Pd8Bi in I4/mmm / r²SCAN / bulk modulus B 166 GPa
orthorhombic Ca3Ag2Ga9 in Pmmn / r²SCAN / bulk modulus B 66 GPa
tetragonal SnVO4 in I41md / r2SCAN+U+rVV10 / bulk modulus B 231 GPa
cubic ordered Hf0.25Ti0.75C in Pm-3m / GGA-PBEsol / bulk modulus B 258 GPa
hexagonal Ti3Nb2Ge3 in P63/mcm / r2SCAN+rVV10 / bulk modulus B 152 GPa
rhombohedral TiVO3 in R-3 / r2SCAN+U / bulk modulus B 190 GPa
tetragonal K3IrO4 in I4/mmm / r²SCAN / bulk modulus B 42 GPa
hexagonal Zr5Pb3 in P63/mcm / GGA-PBEsol / bulk modulus B 107 GPa
monoclinic Ga(NO2)(NO3)4 in C2 / r2SCAN+rVV10 / bulk modulus B 20 GPa
monoclinic Rb8Li8Mg7RuO16 in Cm / r²SCAN / bulk modulus B 56 GPa
tetragonal BaAg6Ga2 in P4/mmm / r²SCAN / bulk modulus B 67 GPa
orthorhombic TiNi6Zn5 in Cmmm / r²SCAN / bulk modulus B 171 GPa
triclinic RuSb16Si16Te47 in P1 / r2SCAN+rVV10 / bulk modulus B 27 GPa
tetragonal Hf2ZnSb3 in P-4m2 / r²SCAN / bulk modulus B 97 GPa
cubic ordered In0.875Ga0.125Sb in F-43m / r2SCAN+rVV10 / bulk modulus B 47 GPa
tetragonal PbSi3 in P-4m2 / r²SCAN / bulk modulus B 69 GPa
monoclinic Li3FeAl2O6 in C2/m / r²SCAN / bulk modulus B 147 GPa
orthorhombic Ba5Sb4 in Cmce / r2SCAN+rVV10 / bulk modulus B 31 GPa
In2Ga4O9 in C2/m / r²SCAN / bulk modulus B 162 GPa
monoclinic LaMoO4 in C2/c / r2SCAN+U / bulk modulus B 131 GPa
tetragonal Mn3Co4Al in I4/mmm / r2SCAN+rVV10 / bulk modulus B 209 GPa
K2Bi8Se13 in C2/m / r2SCAN+rVV10 / bulk modulus B 34 GPa
rhombohedral Ni2InSbO6 in R3 / r²SCAN / bulk modulus B 187 GPa
orthorhombic PuMoC2 in Pnma / r²SCAN / bulk modulus B 206 GPa